{"compound": "LiSr₂PaS₅", "space_group": "Cmc2₁", "method": "r2SCAN+rVV10", "effective mass of electrons [m₀]": 9.90}
{"compound": "IrSeCl", "space_group": "P3m1", "method": "r2SCAN+rVV10", "effective mass of electrons [m₀]": 0.90}
{"compound": "K₃ZnMn₂F₉", "space_group": "P3̄m1", "method": "r2SCAN+U", "effective mass of electrons [m₀]": 0.52}
{"compound": "Li₂GeWO₆", "space_group": "R3", "method": "r2SCAN meta-GGA", "effective mass of electrons [m₀]": 1.10}
{"compound": "Cu(NH₃)₂Br", "space_group": "C2/c", "method": "r2SCAN+rVV10", "effective mass of electrons [m₀]": 0.51}
{"compound": "Sr₂(Cl₂)(SeO₄)₂", "space_group": "C2/m", "method": "r2SCAN meta-GGA", "effective mass of electrons [m₀]": 4.10}
{"compound": "LaN", "space_group": "Pmmn", "method": "r2SCAN meta-GGA", "effective mass of electrons [m₀]": 0.38}
{"compound": "C₁₀H₁₁NO₂S", "space_group": "P1̄", "method": "r2SCAN+rVV10", "effective mass of electrons [m₀]": 14.00}